DFT results

Ba2Ca4Si3GeO14 [Pm] was studied in r²SCAN (remark: doubtful), where its hole eff. mass (directional harmonic avg.) equals 4.872 m_0.